Simulation summary

formula & symmetry & system & functional & remark & result & observed \\
\hline
Mg$_{3}$POBr & R3m & - & DFT-r2SCAN & - & net magnetization 0.0 μB per atom & - \\
BiPbSr & P6$_{3}$/mmc & - & r²SCAN, for the best-conducting or the mean polarisation & - & lowest plasmon energy ħω_p (highest-conductivity or averaged polarization) 3.68 eV & - \\
strontium diazide (Sr(N$_{3}$)$_{2}$) & I4/mmm & - & DFT-r2SCAN & - & crystallographic density D$_{x}$ 2.58 g/cm³; crystal binding energy relative to isolated atoms 4.55 eV/atom & Sr(N3)2 (Fddd): density 2.73 g/cm³ \\
BaPdBi & Pnma & - & r²SCAN+rVV10 & - & calculated VBM–CBM gap 0.0 eV & - \\
Cu$_{2}$Ca$_{3}$O$_{4}$Br$_{2}$ & I4/mmm & - & optB86b-vdW & - & net magnetization 0.0 μB per atom & - \\
double perovskite NbLuSr$_{2}$O$_{6}$ & - & - & DFT-r2SCAN & - & maximum directional lattice thermal conductivity at 300 K from the Boltzmann transport equation with r2SCAN 3.15 W m⁻¹ K⁻¹; cutoff MFP giving half of the total lattice thermal conductivity at 300 K by the BTE with the r2SCAN meta-GGA 22.0 nm; isotopically pure average lattice thermal conductivity at 300 K (r2SCAN, BTE) 3.04 W m⁻¹ K⁻¹; four-phonon scattering fraction for heat-carrying modes at 300 K from the Boltzmann transport equation with r2SCAN 11 % & - \\
Ni$_{2}$ScP$_{2}$ & I4/mmm & - & derived from r²SCAN and from harmonic phonons (PBEsol) & - & harmonic volumetric specific heat at 298 K calculated with PBEsol 2.81 MJ/(m³·K) & - \\
Ir$_{6}$RhOs & Fm-3m & - & time-dependent r²SCAN & - & position of the main maximum of −Im(1/ε) in TD-DFT 33.9 eV & - \\
Cs2SnSe3 & C2/m & - & r²SCAN+rVV10 & - & lowest optic-mode frequency ω$_{opt}$,min 15 cm-1; highest Γ-point phonon frequency including LO–TO splitting 283 cm-1; in-phase vibration frequency of Cs and its periodic replicas 55 cm-1 & - \\
ordered In$_{0.5}$Al$_{0.5}$PS$_{4}$ & P222 & - & DFT-HSE06 & - & calculated VBM–CBM gap 3.6 eV & - \\
In$_{2}$Pd$_{3}$Ba & P6/mmm & - & DFT-r2SCAN & - & formation energy from the elements -0.7 eV/atom & - \\
SrCaLaH7 & P3m1 & - & DFT-r2SCAN & - & volume 13 Å³ per atom & - \\
IrV$_{2}$B$_{2}$ & P4/mbm & - & DFT-r2SCAN & - & spectrally averaged (700–1350 nm) volume-normalised absorption of a small nanosphere in water 4.2 μm² per μm³; spectrally averaged (400–700 nm) volume-normalised absorption of a small nanosphere in water 10.2 μm² per μm³ & - \\
GaRhVLi & F-43m & - & r²SCAN+rVV10 & without LO-TO splitting & highest Γ-point phonon frequency 462 cm-1 & - \\
lithium metaarsenite (LiAsO$_{2}$) & Iba2 & share: 33 & PBE0 with 33% exact exchange & - & PBE0 band gap with 33% exact exchange 5.80 eV & - \\
ordered Ge$_{0.875}$Si$_{0.125}$AsSe & C2/c & - & r²SCAN+rVV10 & - & volume 26 Å³ per atom & - \\
lithium metaniobate (LiNbO$_{3}$) & Pnma & - & DFT-HSE06 & - & net magnetization 0.0 μB per atom & - \\
Pb$_{2}$Cs$_{2}$S$_{3}$ & I2$_{1}$3 & - & DFT-r2SCAN & - & volume 43 Å³ per atom & - \\
PdHoHS & P4/nmm & - & DFT-r2SCAN & - & crystallographic density D$_{x}$ 8.76 g/cm³; Fermi-level density of states 0.058 per eV per atom & - \\
Zr$_{2}$PN & P6$_{3}$/mmc & - & phonons alone in PBEsol, at 300 K & - & electron λ$_{mfp}$(300 K) 21.7 nm & - \\
PtPdSr$_{6}$ & P312 & wavelength: 633, thickness: 10 & PBE, for the best-conducting or the mean polarisation & - & lowest plasmon energy ħω_p (highest-conductivity or averaged polarization) 6.19 eV & - \\
ZnPtSc & Cmcm & - & DFT-r2SCAN & - & formation energy from the elements -1.0 eV/atom & - \\
CsSiI3 & R3m & - & r²SCAN+rVV10 with independent particles and HSE06's gap & - & high-frequency dielectric constant ε$_{∞}$ in the independent-particle approximation 7.72; spread in the absorption edge across light polarizations 0.22 eV; α at λ = 589 nm 23.76 per μm & - \\
RuPS & P2$_{1}$/c & - & DFT-r2SCAN & - & formation energy from the elements -0.7 eV/atom & - \\
NbTiYO$_{6}$ & Cm & - & DFT-r2SCAN & - & maximum zone-center phonon frequency without the nonanalytic correction 816 cm-1; Raman shift of the strongest line from 120 to 400 cm⁻¹ 156 cm-1; absolute Raman efficiency of the dominant line in the 120–400 cm⁻¹ window 330.9 10⁻⁹ per cm and steradian; total Raman dS/dΩ (non-LO modes, 120–400 cm⁻¹) 983.0 10⁻⁹ per cm and steradian; fraction of the full spectrum's integrated Raman intensity due to the strongest line from 120 to 400 cm⁻¹ 18 % & - \\
NaMgNbO4 & P3 & - & DFT-HSE06 & - & calculated VBM–CBM gap 5.0 eV & - \\
AlLaSi & I4$_{1}$md & - & DFT-r2SCAN & - & formation energy from the elements -0.7 eV/atom & - \\
CuSrSi & P-6m2 & - & r²SCAN, for the best-conducting or the mean polarisation & - & ħω at interband Im ε = 1 (best-conducting or mean polarization) 0.43 eV & - \\
trilithium hexafluoroferrate (Li$_{3}$FeF$_{6}$) & C2 & - & r²SCAN+U & - & formation energy from the elements -3.0 eV/atom & - \\
InCuBa$_{2}$H$_{4}$ & Amm2 & - & DFT-r2SCAN & - & maximum zone-center phonon frequency without the nonanalytic correction 1390 cm-1 & - \\
Tl$_{5}$Ca$_{3}$Sb & P6$_{3}$/mcm & - & DFT-r2SCAN & - & solar absorption efficiency of a flat surface 29 %; quasi-static Q$_{LSPR}$ (−ε$_{1}$/ε$_{2}$) at 300 nm 0.74; reflectance at 300 nm 51 %; daylight transmittance at a film thickness of 10 nm 21 %; absolute reflectance anisotropy between polarizations at 300 nm 2 points; intermediate principal plasma energy normalized to the largest 0.51 & - \\
rhombohedral diarsenic tritelluride & - & - & DFT-r2SCAN & - & crystallographic density D$_{x}$ 6.00 g/cm³; crystal binding energy relative to isolated atoms 2.48 eV/atom & As2Te3 (C2/m): cohesive energy 2.64 eV per atom (heats of formation); As2Te3 (monoclinic, C2/m): density 6.25 g/cm³ \\